Compound  Symmetry  Theory  Modulus of rigidity (G) [GPa]  Modulus of elasticity [GPa]
tetragonal NbV2Ga  P4_2/mmc, no. 131  r2SCAN  68  176
monoclinic Sr2Bi2NiMnGe2O12  Cc, no. 9  r2SCAN  72  183
tetragonal Mn2Si3O8  P-4, no. 81  r²SCAN+U  31  79
Mn2Pd3  I4/mmm  r2SCAN  63  166
hexagonal TiNb4Te2Se6  P6_3/mmc, no. 194  PBEsol  57  140
orthorhombic InCrO4  Cmcm, no. 63  r²SCAN+U  41  105
tetragonal Sc3TiO2N2  P4/mmm, no. 123  r2SCAN  154  371
Mn4O5(OH)3  Pm  r²SCAN+U  76  184
orthorhombic Ti4NbAl  Pmma, no. 51  r2SCAN  54.1  142
cubic Sr2Ru2O7  Fd-3m, no. 227  r2SCAN  87  222
orthorhombic Ca2TiO4  Pbam, no. 55  r2SCAN  80  202
Co2Rh3Ge3  Pbam  r2SCAN  62  167
MnWO4  P2/c  r²SCAN+U  55  145
monoclinic BaRuF5  P2_1/c, no. 14  r2SCAN  23  60
trigonal K2ZrCl3F3  P-3, no. 147  r2SCAN  8  19
tetragonal Fe9Si  I4_1/a, no. 88  r2SCAN  84  218
orthorhombic MgGaNOF6  Ima2, no. 46  r2SCAN  34  82
In2GeSe  I-42d  r²SCAN+rVV10  22  57
tetragonal MnPt2  I4_1/amd, no. 141  r2SCAN  89  234
Y2PdAs2  P63/mmc  r2SCAN  42  110
orthorhombic YF3  Cmcm, no. 63  r²SCAN+rVV10  55  144
tetragonal Fe2IrBe  P4_2/mmc, no. 131  r2SCAN  85  224
tetragonal Ca4Nd4Cu3Al2O16  I4/mmm, no. 139  r2SCAN  78  198
cubic MnBe  Pm-3m, no. 221  r2SCAN  109  261
Ti2SiC MAX phase  -  r2SCAN  129  311
cubic YMnNi4  F-43m, no. 216  r2SCAN  60  158
tetragonal LaTiBi  P4/nmm, no. 129  r2SCAN  35  89
tetragonal Pd6Cu2Au  P4_2/mnm, no. 136  r2SCAN  52  141
rhombohedral Mo3N4  R-3m, no. 166  r2SCAN  217  543
cubic MoMn  Fd-3m, no. 227  PBEsol  107  279
trigonal CoIn2Te4  P3m1, no. 156  r²SCAN+rVV10  12  33
cubic Fe3ScO6  Ia-3, no. 206  r²SCAN+U  81  214